Calculated properties

crystal, system, method, remark, result
the reaction Ir(MeCp)(chd)* → Ir(cyclo[CH2CHCHCHCHCH])(MeCp)* + H* on Ir(111) precovered with 7.4 O per nm², "1.61 nm² cell, chd: 1,3-cyclohexadiene", harmonic transition-state theory on optB88-vdW//rev-vdW-DF2, "the same calculation in rev-vdW-DF2 missed its lab check on clean surfaces' barriers; an adsorbed state may be short-lived; may be too fast, as any rise to the separated fragments isn't counted", log10 of the forward rate constant in s⁻¹ at 200 °C 10.6; log10 of the forward rate constant in s⁻¹ at 300 °C 11.0; log10 of the forward rate constant in s⁻¹ at 400 °C 11.4
reaction Ni(EtCp)* → Ni(cyclo[C(CHCH3)CHCHCHCH])* + H* on Si-terminated NiSi2(111), -, harmonic transition-state theory on rev-vdW-DF2, this method missed its lab check on barriers, log10 of the forward rate constant in s⁻¹ at 200 °C 5.0; log10 of the forward rate constant in s⁻¹ at 300 °C 6.5; log10 of the forward rate constant in s⁻¹ at 400 °C 7.6
reaction TiCp(NH)Cl3* → TiCp(NH)Cl2* + Cl* on N/Ti-terminated TiN(100), -, harmonic transition-state theory on r2SCAN+rVV10//rev-vdW-DF2, the same calculation in rev-vdW-DF2 missed its lab check on barriers, "log10 of the forward rate constant in s⁻¹ at 200 °C 7.4; log10 of the forward rate constant in s⁻¹ at 300 °C 8.4; log10 of the forward rate constant in s⁻¹ at 400 °C 9.1; log10 of the site-normalized backward rate constant in s⁻¹ at unit coverages, 300 °C 8.5"
elementary step CH₂CHC* → CHCHC* + H* at the Ni/Si-terminated (111) surface of NiSi, -, harmonic transition-state theory on r2SCAN+rVV10//rev-vdW-DF2, the same calculation in rev-vdW-DF2 missed its lab check on barriers, "log10 of the forward rate constant in s⁻¹ at 200 °C 3.1; log10 of the forward rate constant in s⁻¹ at 300 °C 4.9; log10 of the forward rate constant in s⁻¹ at 400 °C 6.2; log10 of the site-normalized backward rate constant in s⁻¹ at unit coverages, 300 °C 1.4"
the reaction CH2C(O)CHCHCHCHCH* → CH2C(O)CHCHCH* + C2H2* on Mo(110), -, harmonic transition-state theory on rev-vdW-DF2, this method missed its lab check on barriers, "log10 of the forward rate constant in s⁻¹ at 200 °C 5.3; log10 of the forward rate constant in s⁻¹ at 300 °C 6.7; log10 of the forward rate constant in s⁻¹ at 400 °C 7.6; log10 of the site-normalized backward rate constant in s⁻¹ at unit coverages, 300 °C -2.0"
elementary step NHN* → NH* + N* over Mo/N-terminated β-Mo₂N(001), -, harmonic transition-state theory on rev-vdW-DF2, this method missed its lab check on barriers, "log10 of the forward rate constant in s⁻¹ at 200 °C 2.9; log10 of the forward rate constant in s⁻¹ at 300 °C 4.7; log10 of the forward rate constant in s⁻¹ at 400 °C 6.1; log10 of the site-normalized backward rate constant in s⁻¹ at unit coverages, 300 °C -8.2"
SiCl₃CH₃(ads) → CH₃(ads) + SiCl₃(ads) on Ru(0001), -, harmonic transition-state theory on RPBE//rev-vdW-DF2, "further bonds break past the saddle; the reactant is unbound in this method, so this means little", log10 of the forward rate constant in s⁻¹ at 200 °C 3.5; log10 of the forward rate constant in s⁻¹ at 300 °C 4.9; log10 of the forward rate constant in s⁻¹ at 400 °C 6.0
the reaction ScI3* → ScI2* + I* on Al/Sc-terminated Al3Sc(111), -, harmonic transition-state theory on optB88-vdW//rev-vdW-DF2, the same calculation in rev-vdW-DF2 missed its lab check on barriers, "log10 of the forward rate constant in s⁻¹ at 200 °C 4.8; log10 of the forward rate constant in s⁻¹ at 300 °C 6.2; log10 of the forward rate constant in s⁻¹ at 400 °C 7.1; log10 of the site-normalized backward rate constant in s⁻¹ at unit coverages, 300 °C 12.0; log10 of the reactive sticking probability at 300 °C 0.0"